{"formula": "intermetallic LuAuSn", "sg": "P63mc", "case": "pressure: 6 GPa", "xc": "GGA-PBEsol", "change in volume [%]": -5.685}
{"formula": "NbO2", "sg": "I41/amd", "case": "+1% uniaxial strain along [110]", "xc": "r²SCAN", "density of states within about 0.2 eV of the Fermi level [states/eV per atom]": 0.242, "energy relative to the unstrained cell [meV/atom]": 0.872, "uniaxial stress, positive in tension [GPa]": 2.465}
{"formula": "HfW2N3 (hafnium tungsten nitride)", "sg": "P-3m1", "xc": "PET-MAD-S 1.6 (machine-learned potential)", "elastic constant C11 [GPa]": 317.3, "elastic constant C12 [GPa]": 276.5, "elastic constant C13 [GPa]": 132.1, "elastic constant C33 [GPa]": 226.7, "elastic constant C44 [GPa]": 135.6}
{"formula": "Si2CGe", "sg": "I-42d", "case": "+2% biaxial strain in the (001) plane", "xc": "GFN1-xTB (tight binding)", "remark": "without LO-TO splitting", "top optical phonon [cm⁻¹]": 533}